DFT results

| crystal | symmetry | method | remark | conduction-band effective mass [m0] |
|---|---|---|---|---|
| InCdF3 | Pm-3m | r2SCAN meta-GGA | - | 0.55 |
| LaSeCl | F-43m | TASK | doubtful | 6.47 |
| MgCd₃Se₂Te₂ | Amm2 | DFT-LDA | - | 0.08 |
| In₂SSe₂ | Imm2 | r²SCAN+D4 | - | 0.16 |
| RbNaSe | P4/nmm | DFT-LDA | - | 0.22 |
| Sr₄As₂HBr | R-3m | GGA-PBEsol | - | 0.73 |
| Al₃B₂As₅ | Imm2 | GGA-PBEsol | doubtful | 0.30 |
| Al3InO4Cl4 | Fmm2 | r²SCAN+D3(BJ) | - | 0.48 |
| NaHSe | P21/m | rSCAN | - | 0.30 |
| Sn₃Pt₂S₈Se₂ | P3m1 | HSE06+D3(BJ) | - | 0.46 |
| MgHg3S4 | C2/m | TM | - | 0.35 |
| As4Te3SeCl4 | P1 | HSE06+D3(BJ) | - | 0.56 |